Task: estimate the PBEsol result for wurtzite GaN co-doped with Sr (8.33% of cation sites) and Zr (8.33% of cation sites) (stress-free, one quasi-random Ga40Sr4Zr4N48 cell) (remark: the same calculation in r2SCAN+rVV10 missed its lab check).
Answer: ε∞,⊥ 6.42 and electronic dielectric constant along [0001] 6.64

Q: What does LDA give for wurtzite ZnO doped with 25% Ca on the cation sites ((0001) film at +2% biaxial strain, one quasi-random Zn36Ca12O48 cell) (remark: the same calculation in r2SCAN+rVV10 missed its lab check)?
A: The ε∞,⊥ is 4.36 and the electronic dielectric constant along [0001] is 4.36.